DFT-LDA run on trigonal AlAsGa₅P₅ [P3m1], V_Ga⁰ defect (site 1 of 5), supercell size: 48 atoms (remark: doubtful: the moment doesn't fit the electron count, so bands are partly filled on this k-mesh) finished: M_tot per cell = 0.547 Bohr magnetons, maximum atom-resolved spin moment = 0.089 Bohr magnetons
r²SCAN run on orthorhombic Al₃GaIn₂Sb₆ [Pmm2], V_In⁰ defect, supercell size: 48 atoms (remark: doubtful) finished: M_tot per cell = 0.163 Bohr magnetons, maximum atom-resolved spin moment = 0.026 Bohr magnetons
mBEEF run on Sc4In3AlN8 [R3m], neutral In vacancy (site 1 of 3), 48-atom cell (remark: doubtful: the moment doesn't fit the electron count, so bands are partly filled on this k-mesh) finished: M_tot per cell = 1.835 Bohr magnetons, maximum atom-resolved spin moment = 0.400 Bohr magnetons
DFT-LDA run on monoclinic GeNO₂ [Pm], P_Ge defect (site 2 of 2), on 1 of 8 sublattice sites (remark: doubtful) finished: M_tot per cell = 0.247 Bohr magnetons, maximum atom-resolved spin moment = 0.023 Bohr magnetons
PBEsol+SOC run on trigonal CaFeO₆Te [P312], Caᵢ⁰ defect, supercell size: 27 atoms finished: M_tot per cell = 4.012 Bohr magnetons, maximum atom-resolved spin moment = 1.241 Bohr magnetons, maximum absolute site-resolved orbital moment m_orb = 0.241 Bohr magnetons
r2SCAN+rVV10 run on delta-Sb₂Te, Fe_Sb defect (site 2 of 3), on 1 of 24 sublattice sites finished: M_tot per cell = 4.02 Bohr magnetons, maximum atom-resolved spin moment = 3.409 Bohr magnetons
GGA-PBEsol run on RaPo3 [P4/mbm], As substituting for Po (6-fold site), 1 in 24 (remark: doubtful) finished: M_tot per cell = 0.244 Bohr magnetons, maximum atom-resolved spin moment = 0.051 Bohr magnetons
GGA-PBEsol run on orthorhombic SrGa₂O₄ (strontium gallate) [Ama2], Oᵢ⁰ defect, supercell size: 42 atoms finished: M_tot per cell = 2 Bohr magnetons, maximum atom-resolved spin moment = 1.196 Bohr magnetons
DFT-LDA run on In4GaAl3P8 [Pm], Ge substituting for Al (site 3 of 3), 1 in 6 (remark: doubtful) finished: M_tot per cell = 0.399 Bohr magnetons, maximum atom-resolved spin moment = 0.048 Bohr magnetons
r2SCAN+D3(BJ)-ATM run on orthorhombic Se₅Ti [Cmcm], Bi_Se defect (3-fold site), Bi doping level: 3.33% (remark: doubtful: the moment doesn't fit the electron count, so bands are partly filled on this k-mesh) finished: M_tot per cell = 0.679 Bohr magnetons, maximum atom-resolved spin moment = 0.155 Bohr magnetons
DFT-LDA run on trigonal I₂Sr₂Te [P3̄m1], Sb_Te defect, on 1 of 7 sublattice sites finished: M_tot per cell = 1 Bohr magnetons, maximum atom-resolved spin moment = 0.523 Bohr magnetons
GGA-PBEsol run on rhombohedral BiCa₂O₆Sb [R3], Ca_Sb⁰ defect, supercell size: 40 atoms finished: M_tot per cell = 3 Bohr magnetons, maximum atom-resolved spin moment = 0.286 Bohr magnetons
r2SCAN+rVV10 run on tetragonal BiCo₂GaNb₂ [I4̄2d], Nb_Ga⁰ defect, supercell size: 24 atoms finished: M_tot per cell = 2 Bohr magnetons, maximum atom-resolved spin moment = 0.494 Bohr magnetons
GGA-PBEsol run on rhombohedral B₂FeInO₆ [R3̄], Al_In defect, on 1 of 4 sublattice sites (remark: not the ground state) finished: M_tot per cell = 20 Bohr magnetons, maximum atom-resolved spin moment = 3.989 Bohr magnetons
r²SCAN run on triclinic SrSiO₃ (strontium metasilicate) [P1̄], Na_Sr defect (site 3 of 3), on 1 of 6 sublattice sites finished: M_tot per cell = 1 Bohr magnetons, maximum atom-resolved spin moment = 0.188 Bohr magnetons
r²SCAN run on AlCl₃ (aluminium trichloride), Pb_Al defect in a sheet, on 1 of 8 sublattice sites finished: M_tot per cell = 1 Bohr magnetons, maximum atom-resolved spin moment = 0.212 Bohr magnetons
HSE03 run on trigonal Hf₂N₃V [P3̄m1], Va_V⁰ defect, supercell size: 24 atoms finished: M_tot per cell = 7.057 Bohr magnetons, maximum atom-resolved spin moment = 2.000 Bohr magnetons
TASK run on ScRhZn4 [F-43m], neutral Sc-on-Rh antisite, 24-atom cell (remark: doubtful) finished: M_tot per cell = 0.370 Bohr magnetons, maximum atom-resolved spin moment = 0.091 Bohr magnetons
DFT-LDA run on orthorhombic Br₄HgNa₂ [Cmmm], Hg_Na⁰ defect, supercell size: 28 atoms (remark: doubtful) finished: M_tot per cell = 0.313 Bohr magnetons, maximum atom-resolved spin moment = 0.179 Bohr magnetons
GGA-PBEsol run on hexagonal Fr₃IO [P6₃/mmc], N_O defect, on 1 of 6 sublattice sites finished: M_tot per cell = 0.999 Bohr magnetons, maximum atom-resolved spin moment = 0.588 Bohr magnetons
GGA-PBEsol run on orthorhombic AlCr [Pnma], V_Cr⁰ defect (next to 10 Al and 4 Cr), supercell size: 32 atoms (remark: doubtful) finished: M_tot per cell = 2.037 Bohr magnetons, maximum atom-resolved spin moment = 1.462 Bohr magnetons
optB86b-vdW run on hexagonal Ba₃NaO₉Ru₂ [P6₃/mmc], Ir_Ru defect, on 1 of 4 sublattice sites (remark: not the ground state; doubtful) finished: M_tot per cell = 0.437 Bohr magnetons, maximum atom-resolved spin moment = 0.156 Bohr magnetons
GGA-PBEsol run on tetragonal SrHfO3 [I4/mcm], Rh substituting for Sr, 1 in 6 finished: M_tot per cell = 3 Bohr magnetons, maximum atom-resolved spin moment = 2.030 Bohr magnetons
GGA-PBEsol run on orthorhombic BaCaS₃Zn [Cmcm], V_Ca⁰ defect, supercell size: 36 atoms (remark: doubtful: the moment doesn't fit the electron count, so bands are partly filled on this k-mesh) finished: M_tot per cell = 0.897 Bohr magnetons, maximum atom-resolved spin moment = 0.082 Bohr magnetons